Hf4ZnAl (C2/m); r2SCAN; quadrupole coupling size (Al) 2.16 MHz; highest NQR line (Al) 0.610 MHz
AgCu$_2$Mg$_2$Sc$_2$Zn (P$\bar{4}$m2); r2SCAN; permittivity at 633 nm (ε1) -5.4; permittivity at 633 nm (ε2) 7.6
CrPd$_3$S$_4$ (P$\bar{4}$3m); r2SCAN; plasma frequency 2.96 eV; rms Fermi velocity 3.37 ×10⁵ m/s; resistivity times mean free path 19.9 ×10⁻¹⁶ Ω m²
C$_{20}$H$_{12}$CuN$_2$O$_4$ (C2/c); r2SCAN+rVV10; other spins edge below the valence band top 0.45 eV; other spins edge above the conduction band bottom 0.13 eV
KCuAuBr6 (P1); HSE06; calculated band gap 1.86 eV
CoRu$_3$ (Pmmn); r2SCAN; elastic constant (C44) 149 GPa; elastic constant (C55) 135 GPa; elastic constant (C66) 130 GPa
AgF$_6$Rb$_3$ (P2$_1$/c); r2SCAN; mean Bader basin volume (Rb) 26.4 Å³; mean Bader basin volume (Ag) 12.5 Å³; mean Bader basin volume (F) 17.2 Å³
Br$_2$ILi$_3$ (Imm2); r2SCAN+rVV10; energy above hull 17 meV/atom; cohesive energy 3.14 eV/atom; density 3.17 g/cm³; formation energy with spin-orbit coupling -1.588 eV/atom
MoV$_2$ (Fmmm); r2SCAN; resistivity times mean free path along worst axis 5.85 ×10⁻¹⁶ Ω m²
TaNiRhZn (F-43m); r2SCAN; states at Fermi level with spin-orbit coupling 0.23 per eV per atom; cohesive energy with spin-orbit coupling 5.09 eV/atom
AlCo$_3$U$_2$ (P6$_3$/mmc); r2SCAN; plasma frequency 2.47 eV; rms Fermi velocity 1.87 ×10⁵ m/s; resistivity times mean free path 17.3 ×10⁻¹⁶ Ω m²; lowest plasma frequency 1.58 eV; highest plasma frequency 3.66 eV; resistivity times mean free path along best axis 9.04 ×10⁻¹⁶ Ω m²
Mg2Al5 (C2/c); r2SCAN; field gradient Vzz (Mg) 0.15 ×10²¹ V/m²; field gradient's asymmetry (Mg) 0.45; quadrupole coupling size (Mg) 0.723 MHz; highest NQR line (Mg) 0.209 MHz
Br$_7$CsSb$_2$ (P$\bar{1}$); r2SCAN+rVV10; volume 35.2 Å³ per atom
BeBr$_4$Tl$_2$ (P2$_1$/m); r2SCAN+rVV10; formation energy -1.06 eV per atom
Bi$_2$SiTi$_4$ (I4/mcm); r2SCAN; mean Bader charge (Ti) 1.04 e; mean Bader charge (Si) -1.76 e; mean Bader charge (Bi) -1.20 e
In$_3$Mg$_3$Pt$_2$Rh (P$\bar{6}$2m); r2SCAN; bulk modulus 81 GPa
La$_3$ScTe$_6$ (Pnnm); r2SCAN+rVV10; mean Bader basin volume (La) 23.2 Å³; mean Bader basin volume (Sc) 11.9 Å³; mean Bader basin volume (Te) 40.4 Å³
FeMnO$_{12}$V$_4$ (C2); r2SCAN+U; electron mass (at 12° from [10−1]) 2.9 m_e; electron mass (at 19° from [101]) 7.0 m_e; electron mass (along b) 9.9 m_e
MoO$_6$SiV$_2$ (P1); r2SCAN+U; mean spins with what they induce (Mo) 3 μB
Br$_{10}$Cu$_3$K$_4$ (I4/mmm); r2SCAN+U+rVV10; net magnetic moment 0.02 μB per atom
C$_2$TiZr$_2$ (C2/m); r2SCAN; mean Bader charge (Zr) 1.60 e; mean Bader charge (Ti) 1.15 e; mean Bader charge (C) -2.17 e
La$_2$NiS$_5$Zr (Cmc2$_1$); r2SCAN; elastic constant (C44) 32.0 GPa; elastic constant (C55) 55.0 GPa; elastic constant (C66) 44.2 GPa
MnPt7Ge2Bi2 (I4/mmm); r2SCAN; sizes of spin moments (with spin-orbit coupling, Mn) 4.04 μB
Mg$_4$Pd$_4$Sc$_3$ (Immm); r2SCAN; states at the Fermi level per eV per atom of its element (Sc 3d) 0.93; states at the Fermi level per eV per atom of its element (Pd 4d) 0.11
CoGa$_3$Sr$_2$ (P6$_3$/mmc); r2SCAN; density 5.64 g/cm³
NiSb$_2$Ti$_5$ (I4/mcm); r2SCAN; field gradient Vzz (Ni) 2.17 ×10²¹ V/m²; field gradient's asymmetry (Ni) 0.00; quadrupole coupling size (Ni) 8.51 MHz; highest NQR line (Ni) 4.25 MHz; field gradient Vzz (Sb) 12.7 ×10²¹ V/m²; field gradient's asymmetry (Sb) 0.82
Ca$_2$Ga$_4$Rh$_3$Zn (P$\bar{4}$m2); r2SCAN; resistivity times mean free path along worst axis 21.1 ×10⁻¹⁶ Ω m²
AlFe$_8$Zr$_3$ (R3m); r2SCAN; states at the Fermi level 0.47 per eV per atom
K$_2$LuNaP$_2$ (Ibam); r2SCAN+rVV10; electrons per atom (filled shells, K 3p) 6.0; band centre from the valence band top (filled shells, K 3p) -14.51 eV; electrons per atom (filled shells, Lu 5d) 2.1; electrons per atom (filled shells, Lu 4f) 14; band centre from the valence band top (filled shells, Lu 4f) -3.99 eV; electrons per atom (filled shells, P 3p) 4.4
Ca$_2$MgPt$_4$Si$_3$ (P$\bar{4}$m2); r2SCAN; interband ε2 (0.5 eV) 70; interband ε2 (0.75 eV) 59; interband ε2 (1 eV) 36; interband ε2 (1.25 eV) 24; interband ε2 (1.5 eV) 19; interband ε2 (2 eV) 11
Rh5IrPd2 (I4/mmm); r2SCAN; bulk modulus 259 GPa
Hg$_2$O$_7$PV (Cm); r2SCAN; calculated least direct gap with spin-orbit coupling 2.72 eV